Q: What does ωB97M-V//r2SCAN+rVV10 with a CCSD(T) cluster correction give for the reaction Si2H6(g) + H* → Si2H5* + H2(g) (exchange with a surface group; the molecule's Si atom gives one of its own H atoms to the leaving group, and takes the surface's) at a surface Si atom at a step's edge on H-covered Si(001)-2×1 with unrebonded SB steps (4.73 nm² cell) (remark: not checked against measurements)?
A: The adsorption energy before reaction (negative if bound) is -0.39 eV, the reaction energy from separated reactants to separated products is -0.18 eV, the reaction energy excluding product desorption (separated reactants to adsorbed products) is -0.21 eV and the E$_{des}$ of the gaseous product is 0.03 eV.

Task: estimate the RPBE//r2SCAN+rVV10 result for the etch step (*O)2SiF2 + CF2(g) → (*O)SiF2-CF2-*O (CF2 inserting into the Si-O back bond; once the site has reacted with 1 HF) on amorphous SiO$_2$ slab terminated with OH at an areal density of 4.1 nm⁻² (at a site with one Si that starts bonded to F at 1.57, F at 1.58, O at 1.59 and O at 1.61 Å, whose 1.61 Å bond breaks, 1.45 nm² cell) (remark: not checked against measurements; one patch of a glass that a learned potential made; one site of one small amorphous model; the surface is metastable, as it has a lower form).
Answer: reactant adsorption energy (negative if bound) -0.08 eV, reaction energy ΔE$_r$ (product relative to isolated reactants) -0.54 eV and product energy relative to the separated reactants at the best site found -0.47 eV